Calculated properties

Formula & Symmetry & System & Functional & Remark & Result \\
\hline
Li$_3$Cd$_3$Sn & P6$_3$/m & - & RPBE & +0.09 eV and −0.88 eV on other faces & adsorption energy of O by RPBE -0.53 eV \\
scandium digermanide & Cmcm & - & RPBE & −1.24 eV on another face & adsorption energy of O by RPBE -0.77 eV \\
XA-type Fe$_2$CoSi & - & (110) surface plane, slab: large & RPBE & - & adsorption energy of O by RPBE -0.372 eV \\
Ga$_2$GeTe & I$\bar{4}$2d & (110) surface plane & RPBE & relaxed again to a volume 10% larger than its try's & adsorption energy of O by RPBE 0.35 eV; adsorption energy of CO by RPBE -0.05 eV; adsorption energy of O less that of CO by RPBE 0.40 eV \\
D019 MgCd$_3$ & - & (10$\bar{1}$0) surface plane, slab: large & RPBE & relaxed again to a volume 10% larger than its try's & adsorption energy of O by RPBE 0.16 eV \\
Y$_5$Mo$_2$O$_{12}$ & C2/m & (11$\bar{2}$) surface plane & RPBE & - & adsorption energy of O by RPBE -0.36 eV; adsorption energy of Cl by RPBE -1.21 eV; adsorption energy of O less that of Cl by RPBE 0.85 eV \\
Hf$_2$NiP & P2$_1$/m & (10$\bar{1}$) surface plane & RPBE & - & adsorption energy of O by RPBE -1.73 eV; adsorption energy of N by RPBE -1.78 eV; adsorption energy of N less that of O by RPBE -0.05 eV \\
Zn$_2$Ni$_9$O$_{13}$ & C2/m & (001) surface plane & RPBE & - & adsorption energy of O by RPBE 2.74 eV \\